Simulation summary

Ba31NO31Y (space group P4mm) / r2SCAN0 / density: 6.05 g/cm³ / ΔE vs. competing phases: 21 meV atom⁻¹
N32O3Sc34Sr (space group I4/m) / r2SCAN meta-GGA / density: 4.36 g/cm³ / cohesive energy Ec: 6.55 eV per atom / electronic DOS g(EF): 0.083 per eV per atom
Heusler GeLiNi2 / r2SCAN meta-GGA / density: 7.38 g/cm³ / ΔE vs. competing phases: 6 meV atom⁻¹ / cohesive energy Ec: 4.01 eV per atom / electronic DOS g(EF): 0.59 per eV per atom
Ca3Ga3Ge2O14Sb (space group P321) / r2SCAN meta-GGA / density: 4.66 g/cm³ / ΔE vs. competing phases: 14 meV atom⁻¹ / cohesive energy Ec: 5.15 eV per atom
Ag6Sb3Sn6Te16W (space group R-3m) / r2SCAN meta-GGA / density: 7.17 g/cm³ / ΔE vs. competing phases: 82 meV atom⁻¹ / cohesive energy Ec: 2.86 eV per atom / electronic DOS g(EF): 0.44 per eV per atom
HfN3ZnZr (space group R3m) / r2SCAN meta-GGA / density: 7.94 g/cm³ / ΔE vs. competing phases: 121 meV atom⁻¹ / cohesive energy Ec: 6.00 eV per atom / electronic DOS g(EF): 0.24 per eV per atom
BaHfN2 (space group P4/nmm) / r2SCAN meta-GGA / density: 7.97 g/cm³ / cohesive energy Ec: 6.07 eV per atom
NaSe3SnSr3 (space group I-43m) / r2SCAN meta-GGA / density: 4.32 g/cm³ / ΔE vs. competing phases: 65 meV atom⁻¹ / cohesive energy Ec: 3.95 eV per atom
Cu3Te8Ti4 (space group P-3m1) / r2SCAN meta-GGA / density: 6.67 g/cm³ / ΔE vs. competing phases: 118 meV atom⁻¹ / cohesive energy Ec: 3.78 eV per atom / electronic DOS g(EF): 0.32 per eV per atom
AgAsSr (space group P63/mmc) / r2SCAN meta-GGA / density: 6.01 g/cm³ / ΔE vs. competing phases: -62 meV atom⁻¹ / cohesive energy Ec: 3.43 eV per atom
OZr3 (space group P63cm), spin polarization neglected / r2SCAN meta-GGA / density: 6.71 g/cm³ / cohesive energy Ec: 6.48 eV per atom / electronic DOS g(EF): 0.346 per eV per atom
CdAl3SnAs5 (space group C222) / r2SCAN+rVV10 / density: 4.62 g/cm³ / cohesive energy Ec: 3.52 eV per atom
AlN6W3 (space group P63/mcm) / r2SCAN meta-GGA / density: 11.44 g/cm³ / cohesive energy Ec: 6.32 eV per atom
La2LuN4Th (space group P2/m) / r2SCAN meta-GGA / density: 9.11 g/cm³ / cohesive energy Ec: 6.36 eV per atom / electronic DOS g(EF): 0.196 per eV per atom
osmium sesquisilicide (space group Pbcn) / r2SCAN meta-GGA / density: 11.01 g/cm³ / cohesive energy Ec: 6.46 eV per atom; vs observed: density = 11.15 g/cm³ (orthorhombic Ru2Ge3 type, X-ray density)
NTaZr (space group P4/mmm) / r2SCAN meta-GGA / density: 11.17 g/cm³ / ΔE vs. competing phases: 21 meV atom⁻¹ / cohesive energy Ec: 7.40 eV per atom / electronic DOS g(EF): 0.53 per eV per atom
CdN2Si (space group Pna21) / r2SCAN meta-GGA / density: 5.90 g/cm³ / ΔE vs. competing phases: 17 meV atom⁻¹ / cohesive energy Ec: 4.56 eV per atom
monoclinic tungstia (space group P21/c) / r2SCAN+U / density: 7.21 g/cm³ / ΔE vs. competing phases: -57 meV atom⁻¹; vs observed: density = 7.16 g/cm³ (specific gravity)
HfPdAu (space group P4/nmm) / r2SCAN meta-GGA / density: 15.24 g/cm³ / ΔE vs. competing phases: 19 meV atom⁻¹ / cohesive energy Ec: 5.44 eV per atom / electronic DOS g(EF): 0.31 per eV per atom
Mg2N3Re (space group P-1), spin polarization neglected / r2SCAN meta-GGA / density: 7.85 g/cm³ / cohesive energy Ec: 4.88 eV per atom / electronic DOS g(EF): 0.243 per eV per atom
Al2B4C4Ta3Ti5 (space group P63/mmc) / r2SCAN meta-GGA / density: 7.54 g/cm³ / ΔE vs. competing phases: 51 meV atom⁻¹ / cohesive energy Ec: 6.95 eV per atom / electronic DOS g(EF): 0.25 per eV per atom
Sc5Ti4N7 (space group C2/m) / r2SCAN meta-GGA / density: 4.45 g/cm³ / ΔE vs. competing phases: 36 meV atom⁻¹ / cohesive energy Ec: 6.40 eV per atom / electronic DOS g(EF): 0.40 per eV per atom
FO5Re2 (space group P4/mmm) / r2SCAN meta-GGA / density: 7.22 g/cm³ / ΔE vs. competing phases: -23 meV atom⁻¹ / cohesive energy Ec: 5.63 eV per atom / electronic DOS g(EF): 0.22 per eV per atom
Ag3S2SbSe2 (space group C2) / r2SCAN+rVV10 / density: 5.70 g/cm³ / ΔE vs. competing phases: 42 meV atom⁻¹ / cohesive energy Ec: 3.12 eV per atom
ordered PdTe1.5S0.5 (space group P63mc) / r2SCAN+rVV10 / density: 7.60 g/cm³ / ΔE vs. competing phases: 81 meV atom⁻¹ / cohesive energy Ec: 3.51 eV per atom / electronic DOS g(EF): 0.38 per eV per atom
Ac2O4Sr (space group I-42d) / r2SCAN meta-GGA / density: 8.61 g/cm³ / ΔE vs. competing phases: 75 meV atom⁻¹ / cohesive energy Ec: 6.23 eV per atom
As4Hf8PtTe8 (space group R-3m) / r2SCAN meta-GGA / density: 9.44 g/cm³ / ΔE vs. competing phases: 94 meV atom⁻¹ / cohesive energy Ec: 5.06 eV per atom / electronic DOS g(EF): 0.36 per eV per atom
Re9Al8Si10 (space group I4mm) / DFT (PBEsol) / density: 10.00 g/cm³ / ΔE vs. competing phases: 20 meV atom⁻¹ / electronic DOS g(EF): 0.15 per eV per atom
CdH2O4Sn (space group C2/m) / r2SCAN meta-GGA / density: 5.50 g/cm³ / ΔE vs. competing phases: 23 meV atom⁻¹ / cohesive energy Ec: 3.95 eV per atom
HN16Zr16 (space group P-6m2), spin polarization neglected / r2SCAN meta-GGA / density: 7.19 g/cm³ / cohesive energy Ec: 7.03 eV per atom / electronic DOS g(EF): 0.162 per eV per atom
MoO8RbVZn2 (space group C2/c) / r2SCAN meta-GGA / density: 3.44 g/cm³ / ΔE vs. competing phases: 25 meV atom⁻¹ / cohesive energy Ec: 4.96 eV per atom
La5O5(O2)3 (space group Cm) / r2SCAN meta-GGA / density: 5.70 g/cm³ / ΔE vs. competing phases: 63 meV atom⁻¹ / cohesive energy Ec: 6.07 eV per atom